Computed values

face-centered cubic nickel, (001) face, 6.9 Å slab / WC (remark: doubtful: it includes the strain energy of another functional's geometry) / surface energy per unit area: 2.62 J m⁻² [lab value: Ni (Fm-3m): mean surface energy 1.94 J/m² (at melting point, in vacuum, zero creep)]
theta-tantalum nitride (P6̄m2), (112̄0) face, 4.4 Å slab / PET-MAD-S 1.6 (machine-learned potential) / surface energy per unit area: 3.38 J m⁻²
GaAlN₂ (Pmn2₁), (100) face, 6.3 Å slab / PBE / surface energy per unit area: 1.91 J m⁻²
ScPdZnAl (F4̄3m), (110) face, 4.5 Å slab / PBEsol (remark: doubtful: it includes the strain energy of another functional's geometry) / surface energy per unit area: 1.37 J m⁻²